Calculated properties

| compound | symmetry | system | method | remark | result |
|---|---|---|---|---|---|
| LaCoGeN(100) | P4/nmm, #129 | 3.8 Å thick layer | HISS | - | theoretical band gap 0.00 eV |
| AlB2-type VB2 | P6/mmm | (10-11) surface, 7.8 Å film | r2SCAN+D3(BJ)-ATM | - | surface energy 2.49 J/m2 |
| sulphotsumoite (Bi3Te2S) | - | Cd_Bi (next to 3 Bi), on 1 of 18 sublattice sites | LDA | doubtful: it includes the strain energy of another functional's geometry | substitution energy 0.89 eV |
| TiNbSi4(110) | F222, #22 | 4.1 Å thick layer | r²SCAN | doubtful: it includes the strain energy of another functional's geometry | surface energy 2.00 J/m2 |
| RbNbI4Cl2 | P-1, #2 | - | HSE06 | - | hole mass (harmonic mean over directions) 0.500 m_e |
| GdCu | Pm-3m | (110) surface, 14.6 Å film | PET-OMat-S (machine-learned potential) | - | surface energy 0.68 J/m2 |
| LuCuO2 | P63/mmc | Ti substituting for Lu, 1 in 8 | r2SCAN+D3(BJ)-ATM | doubtful: the run may have ended in a false, metastable or unconverged electronic or spin state | theoretical widest gap near the Fermi level 1.976 eV; theoretical gap between filled and empty levels 0.000 eV |
| YPd7Si2 | I4/mmm | - | PBEsol | without LO-TO splitting | top optical phonon 382 cm-1 |
| YScAsTe(11-20) | R3m, #160 | 4.0 Å thick layer | HSEsol | - | theoretical band gap 0.00 eV |
| TiPdAu | I4mm, #107 | - | PBEsol | - | density of states within about 0.2 eV of the Fermi level 0.518 states/eV per atom; mean Fermi velocity 3.625 10⁵ m/s; shear modulus (Hill average) 51.66 GPa; Young's modulus (Hill average) 141.8 GPa; elastic constant C11 210.0 GPa; elastic constant C12 194.1 GPa |
| ordered ZnS0.8Te0.2 | I-4, #82 | V_Zn[0] (next to 3 S and 1 Te), 30 atoms/cell | r²SCAN | - | mean outward shift of the defect site's first shell of neighbours -0.092 Å; largest shift of a host atom 0.297 Å |
| LaYSc2O6 | Pmn21 | (010) surface, 11.5 Å film | HISS+SOC | - | theoretical band gap 5.42 eV |
| Hf4Bi7Sb | I-42m, #121 | - | OFR2 | - | energy of mixing from HfSb2 and HfBi2 in the P4/nmm structure -3.721 meV/atom |
| Pd3Ni2(010) | C2/c, #15 | 13.1 Å thick layer | r²SCAN | - | net moment 0.55 μB/atom |
| YbNiGa(001) | Pnma, #62 | 3.7 Å thick layer | HSEsol | - | theoretical band gap 0.00 eV |
| Sr6AsPSb2 | Pmm2, #25 | - | PBEsol+D3 | - | volume 33.1 Å³/atom |